Simulation summary

When Cs$_{4}$TeClF (No. 11) is calculated with r²SCAN+rVV10, the ΔH$_{f}$ is -1.99 eV atom⁻¹.

We ran r2SCAN meta-GGA on scandium platinum silicide (Sc$_{2}$Pt$_{5}$Si$_{3}$) (No. 36) and found that its ΔH$_{f}$ is -1.05 eV atom⁻¹.

We ran r2SCAN meta-GGA on Ba2Ga5Ge (Cmcm) and found that its ΔH$_{f}$ is -0.49 eV atom⁻¹.

When AgPd2AuO4 (P2/m) is calculated with r2SCAN meta-GGA, the ΔH$_{f}$ is -0.41 eV atom⁻¹.

When CaGe$_{3}$S$_{4}$ (No. 63) is calculated with r2SCAN meta-GGA, the ΔH$_{f}$ is -0.73 eV atom⁻¹.

When CsAuBr₂F (I4/mmm) is calculated with r²SCAN+rVV10, the ΔH$_{f}$ is -1.28 eV atom⁻¹.

When Nb$_{10}$Mo intermetallic (No. 12) is calculated with r2SCAN meta-GGA, the ΔH$_{f}$ is -0.02 eV atom⁻¹.

When NaB$_{3}$H$_{8}$ (No. 59) is calculated with r²SCAN+rVV10, the ΔH$_{f}$ is -0.21 eV atom⁻¹.

We ran r2SCAN meta-GGA on Sc$_{4}$MnRu$_{5}$ intermetallic (No. 123) and found that its ΔH$_{f}$ is -0.45 eV atom⁻¹.

We ran r2SCAN meta-GGA on Mg$_{6}$Rh$_{2}$Cu intermetallic (No. 164) and found that its ΔH$_{f}$ is -0.27 eV atom⁻¹.

We ran r2SCAN meta-GGA on potassium scandium tin sulfide (K$_{3}$Sc$_{3}$SnS$_{8}$) (No. 166) and found that its ΔH$_{f}$ is -1.73 eV atom⁻¹.

We ran r2SCAN meta-GGA on SrAl$_{2}$(PO$_{4}$)$_{2}$F$_{2}$ (No. 19) and found that its ΔH$_{f}$ is -3.17 eV atom⁻¹.

When Y$_{3}$Cu$_{2}$Au$_{4}$ intermetallic (No. 12) is calculated with r2SCAN meta-GGA, the ΔH$_{f}$ is -0.69 eV atom⁻¹.

We ran r2SCAN meta-GGA on AgCuHg2F8 (P-1) and found that its ΔH$_{f}$ is -1.57 eV atom⁻¹.

We ran r²SCAN+rVV10 on C$_{5}$H$_{5}$ClN$_{2}$ (No. 14) and found that its ΔH$_{f}$ is -0.10 eV atom⁻¹.

We ran r2SCAN meta-GGA on Sr$_{2}$CuIn$_{8}$ intermetallic (No. 123) and found that its ΔH$_{f}$ is -0.30 eV atom⁻¹.

We ran r2SCAN meta-GGA on Hf2Ni2P3 (C2/m) and found that its ΔH$_{f}$ is -1.06 eV atom⁻¹.

We ran r2SCAN meta-GGA on Hf2TiNiIr2Al3 (Amm2) and found that its ΔH$_{f}$ is -0.88 eV atom⁻¹.

When barium rhodium fluoride (Ba$_{8}$Rh$_{2}$F) (No. 12) is calculated with r²SCAN+rVV10, the ΔH$_{f}$ is -0.65 eV atom⁻¹.

When Zr$_{2}$CuAg intermetallic (No. 99) is calculated with r2SCAN meta-GGA, the ΔH$_{f}$ is -0.10 eV atom⁻¹.

When bismuth cadmium chloride (BiCdCl) (No. 8) is calculated with r²SCAN+rVV10, the ΔH$_{f}$ is -0.63 eV atom⁻¹.

When PdPtAuZn (P4mm) is calculated with r2SCAN meta-GGA, the ΔH$_{f}$ is -0.35 eV atom⁻¹.

When BiCrWO6 (P42nm) is calculated with r²SCAN+U, the ΔH$_{f}$ is -1.97 eV atom⁻¹.

We ran r2SCAN meta-GGA on Y$_{6}$Ni$_{2}$In intermetallic (No. 71) and found that its ΔH$_{f}$ is -0.35 eV atom⁻¹.